{"formula": "amorphous InGaZnO₄ with a low mass density of 4.75 g cm⁻³", "case": "Zn atom (neighbours O at 1.89, 1.90 and 1.97 Å; H at 1.84 Å; nearest metal Zn at 2.80 Å; 1.84 Å from the defect) at an O vacancy holding two H (charge +2; as one H on metal and a hydroxyl; the missing O was bonded to 1 In and 3 Zn; nearest metals Zn at 1.9 Å, In at 1.9 Å, Zn at 2.0 Å, Zn at 3.1 Å and Zn at 3.2 Å)", "xc": "LAK on r²SCAN geometries", "remark": "such values missed their lab check; a learned potential made the glass", "⁶⁷Zn quadrupole coupling C_Q (eQV_zz/h) [MHz]": 30.4, "electric-field-gradient (EFG) asymmetry η": 0.43}